First-principles data

## Mo(110) with one threefold-site O atom per two top-layer Mo atoms (2×1 periodicity), N atom (bonded to 2 C and Hf; one of 2 alike) of intact adsorbed Hf(NMe2)4, surface coverage 0.89 nm⁻²
RPBE ΔSCF on r²SCAN+rVV10 geometries results
remark: not checked against measurements; partly dissociated, with a bond stretched by over 18%; at best metastable, as a reacted form is lower; the hole is probably overscreened in this small cell
vacuum-referenced N 1s binding-energy shift (work function of the adsorbate-free surface added) vs. N bonded to 2 C and Hf in gas-phase tetrakis(dimethylamino)hafnium: 0.00 eV